[PET-OMAD-S (machine-learned potential)] Ca2Ag (I4/mcm): bulk modulus = 30 GPa
[PBEsol] LaYAuZn intermetallic (P4mm), neutral Au antisite on the Y site (AuY), 32 atoms per supercell: electronic DOS in a window of about ±0.4 eV centered on the Fermi energy = 0.854 states/eV per atom
[rev-vdW-DF2] Mg2ScCu intermetallic (P4mm), substitutional Zn on the Mg site (ZnMg) (4-fold site), doped with 25% zinc: electronic DOS in a window of about ±0.4 eV centered on the Fermi energy = 0.656 states/eV per atom
[r2SCAN] Cd7HgSe7Te (Cm), neutral Cd vacancy (VCd) (site 2 of 7), 32-atom supercell, referenced to the pure elements: ΔE_f = 3.66 eV